r2SCAN+rVV10 predicts that monoclinic AlSi2Te6 (No. 15) has an elastic modulus c44 of 3.8 GPa, an elastic modulus c55 of 17.6 GPa, an elastic modulus c66 of 4.9 GPa, an elastic modulus c15 of 2.8 GPa, an elastic modulus c25 of -2.6 GPa and an elastic modulus c35 of -6.6 GPa.
r2SCAN+U gives monoclinic Li4NiO6Ru (No. 5) an elastic modulus c44 of 54.5 GPa, an elastic modulus c55 of 56.2 GPa, an elastic modulus c66 of 84.4 GPa, an elastic modulus c15 of 17.9 GPa, an elastic modulus c25 of -11.9 GPa and an elastic modulus c35 of 4.0 GPa.
r2SCAN meta-GGA gives tetragonal CdPPt5 (No. 123) an elastic modulus c11 of 296 GPa, an elastic modulus c12 of 225 GPa, an elastic modulus c13 of 153 GPa, an elastic modulus c33 of 322 GPa, an elastic modulus c44 of 54.4 GPa and an elastic modulus c66 of 129 GPa.
r2SCAN+rVV10 predicts that C12H12Br2CdN4O6 (Fdd2) has an elastic modulus c44 of 4.1 GPa, an elastic modulus c55 of 5.4 GPa and an elastic modulus c66 of 6.3 GPa.
r2SCAN meta-GGA predicts that monoclinic C3CsN3O (No. 14) has an elastic modulus c11 of 36.5 GPa, an elastic modulus c12 of 5.4 GPa, an elastic modulus c13 of 12.9 GPa, an elastic modulus c22 of 11.4 GPa, an elastic modulus c23 of 6.5 GPa and an elastic modulus c33 of 16.4 GPa.
r2SCAN meta-GGA predicts that tetragonal AuIn4Zr5 (No. 123) has an elastic modulus c11 of 163 GPa, an elastic modulus c12 of 69.5 GPa, an elastic modulus c13 of 83.3 GPa, an elastic modulus c33 of 156 GPa, an elastic modulus c44 of 82.9 GPa and an elastic modulus c66 of 38.8 GPa.
r2SCAN+rVV10 gives monoclinic CrFeTe4 (No. 10) an elastic modulus c11 of 37.0 GPa, an elastic modulus c12 of 26.5 GPa, an elastic modulus c13 of 30.1 GPa, an elastic modulus c22 of 87.1 GPa, an elastic modulus c23 of 24.3 GPa and an elastic modulus c33 of 75.1 GPa.
r2SCAN meta-GGA predicts that hexagonal Ag2La (No. 191) has an elastic modulus c11 of 104 GPa, an elastic modulus c12 of 77.9 GPa, an elastic modulus c13 of 44.9 GPa, an elastic modulus c33 of 53.3 GPa and an elastic modulus c44 of 19.6 GPa.
r2SCAN+U+rVV10 gives α-CoI2 an elastic modulus c11 of 62.3 GPa, an elastic modulus c12 of 22.2 GPa, an elastic modulus c13 of 7.7 GPa, an elastic modulus c33 of 24.8 GPa, an elastic modulus c44 of 6.2 GPa and an elastic modulus c14 of -1.0 GPa.
r2SCAN meta-GGA gives tetragonal IrMn2Si (No. 119) an elastic modulus c11 of 250 GPa, an elastic modulus c12 of 108 GPa, an elastic modulus c13 of 142 GPa, an elastic modulus c33 of 201 GPa, an elastic modulus c44 of 95.1 GPa and an elastic modulus c66 of 87.9 GPa.
r2SCAN meta-GGA gives hexagonal Co3Sn2Y (No. 191) an elastic modulus c11 of 185 GPa, an elastic modulus c12 of 64.1 GPa, an elastic modulus c13 of 69.4 GPa, an elastic modulus c33 of 257 GPa and an elastic modulus c44 of 75.0 GPa.
r2SCAN meta-GGA predicts that monoclinic Co2GaY2 (No. 15) has an elastic modulus c46 of -1.5 GPa.
r2SCAN meta-GGA gives monoclinic F4KOV (No. 14) an elastic modulus c46 of 1.0 GPa.
r2SCAN meta-GGA gives LiBaH3 (Pm-3m) an elastic modulus c11 of 89.2 GPa, an elastic modulus c12 of 14.1 GPa and an elastic modulus c44 of 43.6 GPa.
r2SCAN meta-GGA gives Sc2S3 (C2/c) an elastic modulus c11 of 96.0 GPa, an elastic modulus c12 of 34.9 GPa, an elastic modulus c13 of 34.1 GPa, an elastic modulus c22 of 132 GPa, an elastic modulus c23 of 47.7 GPa and an elastic modulus c33 of 138 GPa.
r2SCAN meta-GGA gives orthorhombic HfTi5 (No. 71) an elastic modulus c11 of 177 GPa, an elastic modulus c12 of 54.2 GPa, an elastic modulus c13 of 62.1 GPa, an elastic modulus c22 of 248 GPa, an elastic modulus c23 of 54.4 GPa and an elastic modulus c33 of 177 GPa.
r2SCAN+rVV10 gives monoclinic Bi2La4N2Sb (No. 12) an elastic modulus c44 of 19.7 GPa, an elastic modulus c55 of 26.1 GPa, an elastic modulus c66 of 22.6 GPa, an elastic modulus c15 of -5.5 GPa, an elastic modulus c25 of -3.6 GPa and an elastic modulus c35 of 4.9 GPa.
r2SCAN meta-GGA predicts that monoclinic As4FeMn (No. 10) has an elastic modulus c46 of 7.5 GPa.
r2SCAN+rVV10 predicts that monoclinic ClMgS2Sb (No. 12) has an elastic modulus c44 of 28.2 GPa, an elastic modulus c55 of 21.0 GPa, an elastic modulus c66 of 35.6 GPa, an elastic modulus c15 of 1.4 GPa, an elastic modulus c25 of 3.6 GPa and an elastic modulus c35 of 1.8 GPa.
r2SCAN meta-GGA predicts that monoclinic Ag2S5Sr2Zr (No. 12) has an elastic modulus c46 of -2.0 GPa.
r2SCAN+rVV10 predicts that (C4H8N10)Cl2·2H2O (P-1) has an elastic modulus c24 of 1.3 GPa, an elastic modulus c25 of 4.0 GPa, an elastic modulus c26 of 1.4 GPa, an elastic modulus c34 of 10.4 GPa, an elastic modulus c35 of -8.1 GPa and an elastic modulus c36 of 1.5 GPa.
r2SCAN meta-GGA gives SrRh2P2 (I4/mmm) an elastic modulus c11 of 193 GPa, an elastic modulus c12 of 76.4 GPa, an elastic modulus c13 of 62.6 GPa, an elastic modulus c33 of 107 GPa, an elastic modulus c44 of 22.7 GPa and an elastic modulus c66 of 94.7 GPa.
r2SCAN+rVV10 gives triclinic C18H18Bi2Br6S4 (No. 2) an elastic modulus c11 of 24.7 GPa, an elastic modulus c12 of 7.6 GPa, an elastic modulus c13 of 11.2 GPa, an elastic modulus c22 of 15.2 GPa, an elastic modulus c23 of 9.5 GPa and an elastic modulus c33 of 21.7 GPa.
r2SCAN meta-GGA gives orthorhombic Al4CaNi2Sc (No. 38) an elastic modulus c11 of 157 GPa, an elastic modulus c12 of 76.8 GPa, an elastic modulus c13 of 49.5 GPa, an elastic modulus c22 of 175 GPa, an elastic modulus c23 of 54.7 GPa and an elastic modulus c33 of 116 GPa.